Computed values

## substitutional zinc (Zn_Hf) near the interface in an amorphous HfO₂-on-InGaZn₄O₇ stack, both layers amorphous, distance to interface 1 = 4.7 Å, in a-HfO₂, O coordination number 7
r2SCAN results
remark: one site in one model; its depth differs with its charge; the same calculation in HSE06 missed its lab check
transition level above valence band of amorphous InGaZn4O7 (0/-2): 0.72 eV

## near-interfacial H_i defect in an a-Al₂O₃/a-InGaZn₄O₇ stack, 4.0 Å from interface 1 in a-Al₂O₃, bonded to 1 O for q = +1 and to 2 Al for q = -1
r2SCAN results
remark: one site in one model; one charge is only metastable; the same calculation in HSE06 missed its lab check
transition level above valence band of amorphous InGaZn4O7 (+1/-1): 2.83 eV